First-principles data

Compound & Space group & System & Method & Remark & Result \\
\hline
CaFeH3 & #221 & - & DFT-PBE & doubtful & average DOS within approximately ±0.2 eV of the Fermi level 0.204 states/eV per atom; spin polarization near E_F 15.06 % \\
TiIrBr6 & #15 & - & DFT-HSE06 & doubtful: it includes the strain energy of another functional's geometry & ΔE relative to the C2 configuration -3.588 meV/atom \\
CoMn & #166 & lattice parameters set to CoAl values & DFT-PBE & - & net magnetization 1.9 μ_B/atom \\
In4Ga4SSe7 & P3m1 & at 8 GPa & HSE06@PBE & - & calculated minimum direct band gap 1.601 eV \\